DFT results

r2SCAN predicts that an In atom (bonded to 7 O; 3.91 Å from the defect) at an O vacancy holding one H (charge +1; as H on metal; the missing O was bonded to 1 In and 3 Zn; nearest metals Zn at 1.8 Å, In at 2.1 Å, Zn at 2.4 Å, Zn at 2.4 Å and In at 3.6 Å) in amorphous oxide with a metal composition of In:Ga:Zn = 5:1:6 (remark: such values missed their lab check, which had only other elements; a learned potential made the glass) has a C_Q(¹¹⁵In) of 209 MHz and a ηQ of 0.24. r2SCAN predicts that an In atom (bonded to 5 O; 3.05 Å from the defect) at interstitial H (charge -1; as H on metal; nearest metals In at 1.8 Å, Ga at 3.0 Å, Ga at 3.0 Å, In at 3.0 Å and Zn at 3.1 Å) in a-InGaZnO4 at a low density of 4.75 g/cm³ (remark: such values missed their lab check, which had only other elements; a learned potential made the glass; usually not the lowest form at this charge) has a C_Q(¹¹⁵In) of 303 MHz and a ηQ of 0.13. HSE06 on r²SCAN geometries predicts that an In atom (bonded to 5 O; to 6 O without the defect; 3.39 Å from the defect) at an O vacancy (charge 0; the missing O was bonded to 3 In and 1 Ga; nearest metals In at 1.8 Å, Ga at 1.9 Å, In at 2.6 Å, In at 3.4 Å and In at 3.6 Å) in amorphous oxide with a metal composition of In:Ga:Zn = 2:1:1 (remark: such values missed their lab check, which had only other elements; a learned potential made the glass) has a C_Q(¹¹⁵In) of -327 MHz. r2SCAN predicts that an In atom (bonded to 6 O at 2.09 to 2.28 Å) in amorphous oxide with a metal composition of In:Ga:Zn = 4:2:3 (quenched structure 5, no defects) (remark: such values missed their lab check, which had only other elements; a learned potential made the glass) has a C_Q(¹¹⁵In) of 171 MHz and a ηQ of 0.33. r²SCAN with semicore states predicts that an In atom (bonded to 6 O at 2.04 to 2.40 Å) in a-InZnO (In:Zn = 5:1) (quenched structure 2, no defects) (remark: such values missed their lab check, which had only other elements; a learned potential made the glass) has a C_Q(¹¹⁵In) of -313 MHz. HSE06 on r²SCAN geometries gives an In atom (bonded to 4 O; 3.28 Å from the defect) at an O vacancy holding one H (charge -1; as H on metal; the missing O was bonded to 2 In, 1 Ga and 1 Zn; nearest metals Zn at 1.8 Å, In at 1.8 Å, Zn at 2.5 Å, In at 2.7 Å and In at 3.5 Å) in amorphous oxide with a metal composition of In:Ga:Zn = 4:1:1 (remark: such values missed their lab check, which had only other elements; a learned potential made the glass; it may ionize in a larger cell; metals trap two of the electrons, and in HSE06 such forms are almost never as stable as charge +1) a C_Q(¹¹⁵In) of -169 MHz. HSE06 on r²SCAN geometries gives an In atom (bonded to 5 O and 1 H; to 6 O without the defect; 1.99 Å from the defect) at an O vacancy holding one H (charge +1; as H on metal; the missing O was bonded to 2 In and 2 Zn; nearest metals Zn at 1.8 Å, In at 2.1 Å, In at 2.3 Å, Zn at 2.5 Å and In at 3.1 Å) in amorphous oxide with a metal composition of In:Ga:Zn = 1:1:2 (remark: such values missed their lab check, which had only other elements; a learned potential made the glass; the sign means little, as η is near 1) a C_Q(¹¹⁵In) of -145 MHz. HSE06 on r²SCAN geometries gives an In atom (bonded to 6 O; 2.62 Å from the defect) at interstitial H (charge -1; as a hydroxyl; nearest metals In at 2.6 Å, Ga at 2.6 Å, In at 2.6 Å, Ga at 2.9 Å and Ga at 3.3 Å) in amorphous oxide with a metal composition of In:Ga:Zn = 1:2:1 (remark: such values missed their lab check, which had only other elements; a learned potential made the glass; metals trap two of the electrons, and in HSE06 such forms are almost never as stable as charge +1; includes a lasting rearrangement of the glass; the sign means little, as η is near 1) a C_Q(¹¹⁵In) of -65 MHz. HSE06 on r²SCAN geometries gives an In atom (bonded to 5 O; to 6 O without the defect; 2.44 Å from the defect) at an O vacancy holding one H (charge +1; as H on metal; the missing O was bonded to 1 In and 3 Zn; nearest metals Zn at 1.9 Å, Zn at 2.0 Å, Zn at 2.2 Å, In at 2.4 Å and Zn at 3.0 Å) in a-InZnO (In:Zn = 1:1) (remark: such values missed their lab check, which had only other elements; a learned potential made the glass) a C_Q(¹¹⁵In) of 201 MHz. LAK on r²SCAN geometries gives an In atom (bonded to 6 O at 2.07 to 2.49 Å) in amorphous In-Ga-Zn oxide (In:Ga:Zn = 2:2:1) (defect-free, quenched sample 8) (remark: such values missed their lab check, which had only other elements; a learned potential made the glass) a C_Q(¹¹⁵In) of -280 MHz. HSE06 on r²SCAN geometries gives an In atom (bonded to 5 O; 3.85 Å from the defect) at interstitial H (charge -1; as H on metal; nearest metals In at 1.8 Å, In at 2.1 Å, Zn at 2.6 Å, Ga at 3.1 Å and In at 3.2 Å) in amorphous oxide with a metal composition of In:Ga:Zn = 3:1:2 (remark: such values missed their lab check, which had only other elements; a learned potential made the glass; usually not the lowest form at this charge) a C_Q(¹¹⁵In) of -357 MHz. HSE06 on r²SCAN geometries gives an In atom (bonded to 6 O; to 4 O without the defect; 3.99 Å from the defect) at interstitial H (charge -1; as H on metal; nearest metals Zn at 1.7 Å, Zn at 1.7 Å, Zn at 2.6 Å, Zn at 2.6 Å and Zn at 2.7 Å) in a-InZnO (In:Zn = 1:3) (remark: such values missed their lab check, which had only other elements; a learned potential made the glass; usually not the lowest form at this charge; the sign means little, as η is near 1) a C_Q(¹¹⁵In) of -194 MHz. HSE06 on r²SCAN geometries predicts that an In atom (bonded to 6 O; 3.67 Å from the defect) at interstitial H (charge -1; as H on metal; nearest metals Zn at 1.7 Å, In at 1.9 Å, In at 2.9 Å, Zn at 3.1 Å and In at 3.5 Å) in amorphous In-Ga-Zn oxide (In:Ga:Zn = 5:1:3) (remark: such values missed their lab check, which had only other elements; a learned potential made the glass; usually not the lowest form at this charge; includes a lasting rearrangement of the glass) has a C_Q(¹¹⁵In) of -123 MHz. HSE06 on r²SCAN geometries gives an In atom (bonded to 5 O and 1 H; to 6 O without the defect; 2.16 Å from the defect) at an O vacancy holding one H (charge -1; as H on metal; the missing O was bonded to 4 In; nearest metals In at 1.9 Å, In at 2.2 Å, In at 2.3 Å, In at 2.7 Å and Zn at 2.9 Å) in a-InZnO (In:Zn = 1:2) (remark: such values missed their lab check, which had only other elements; a learned potential made the glass; it may ionize in a larger cell; metals trap two of the electrons, and in HSE06 such forms are almost never as stable as charge +1) a C_Q(¹¹⁵In) of 232 MHz. r2SCAN gives an In atom (bonded to 5 O; to 6 O without the defect; 2.33 Å from the defect) at an O vacancy holding one H (charge +1; as H on metal; the missing O was bonded to 3 In; nearest metals In at 2.0 Å, In at 2.3 Å, In at 2.4 Å, In at 3.1 Å and In at 3.6 Å) in amorphous In-Ga-Zn oxide (In:Ga:Zn = 10:1:1) (remark: such values missed their lab check, which had only other elements; a learned potential made the glass) a C_Q(¹¹⁵In) of 347 MHz and a ηQ of 0.30. LAK on r²SCAN geometries predicts that an In atom (neighbours O at 2.08, 2.09, 2.14, 2.18 and 2.20 Å; nearest metal In at 3.16 Å; 2.32 Å from the defect) at an O vacancy (charge +2; the missing O was bonded to 4 In; nearest metals In at 2.3 Å, In at 2.5 Å, In at 2.5 Å, In at 2.6 Å and In at 3.1 Å) in amorphous In2O3 (remark: such values missed their lab check, which had only other elements; a learned potential made the glass) has a C_Q(¹¹⁵In) of -200 MHz and a ηQ of 0.60. r2SCAN gives an In atom (bonded to 5 O; 3.61 Å from the defect) at an O vacancy holding one H (charge +1; as H on metal; the missing O was bonded to 1 In and 3 Zn; nearest metals Zn at 2.0 Å, Zn at 2.1 Å, Zn at 2.4 Å, In at 2.5 Å and In at 3.0 Å) in amorphous oxide with a metal composition of In:Ga:Zn = 3:1:1 (remark: such values missed their lab check, which had only other elements; a learned potential made the glass) a C_Q(¹¹⁵In) of 237 MHz and a ηQ of 0.85. r2SCAN gives an In atom (bonded to 5 O at 2.08 to 2.21 Å) in a-InGaO (In:Ga = 1:1) (quenched structure 3, no defects) (remark: such values missed their lab check, which had only other elements; a learned potential made the glass) a C_Q(¹¹⁵In) of -148 MHz and a ηQ of 0.58. HSE06 on r²SCAN geometries predicts that an In atom (bonded to 7 O; 3.87 Å from the defect) at an O vacancy holding two H (charge 0; as two H on metals; the missing O was bonded to 1 In and 2 Ga; nearest metals Ga at 1.8 Å, In at 2.2 Å, Ga at 2.5 Å, Ga at 2.9 Å and Ga at 3.5 Å) in a-InGaO (In:Ga = 3:1) (remark: such values missed their lab check, which had only other elements; a learned potential made the glass) has a C_Q(¹¹⁵In) of 273 MHz.